According to hybrid DFT (HSE06), the CrPSe₃S (111) surface (#12) (Se-terminated, with CrS beneath, from the bulk band edges) has an ionization potential of 5.89 eV.